Calculated properties

| Formula | System | Functional | Remark | Potential energy of interaction with the atoms 1.4 Å apart [eV] | Potential energy of interaction with the atoms 1.5 Å apart [eV] | Potential energy of interaction with the atoms 1.6 Å apart [eV] | Potential energy of interaction with the atoms 1.8 Å apart [eV] | Potential energy of interaction with the atoms 2 Å apart [eV] |
|---|---|---|---|---|---|---|---|---|
| isolated Ni⁰–Zn⁰ atom pair | lowest state found, referenced to the free atoms | scalar-relativistic MP2 | not checked against measurements; far from CCSD(T), as second order isn't enough | 11.35 | 6.119 | 2.851 | -0.369 | -1.365 |